## orthorhombic RuScTa₂(010) slab in Immm, 9.0-Å-thick slab
r2SCAN meta-GGA results
E_vac − E_F: 4.4 eV